Computed values

With EAM (force field), we obtain for Co2Cu4AgAl [Pmm2] (remark: doubtful: the cell and its end members may not have kept one structure) a mixing energy relative to Co2Cu5Al and Co2Ag5Al in the Pmm2 structure of 26.18 meV atom⁻¹.